First-principles data

HSE06 ΔSCF on r2SCAN+rVV10 geometries run on non-crystalline HfO2 carrying 6.7 OH per nm² of surface, O atom (bonded to C, and to Hf of the surface; accepting an H bond from O) of intact adsorbed HCHO, coverage 0.84 per nm² (remark: not checked against measurements; one small patch, and a learned potential made the glass; at best metastable, as a reacted form is lower; a bond of the surface opens) finished: core-level O 1s binding-energy shift (relative to O bonded to C in gaseous HCHO) = -3.34 eV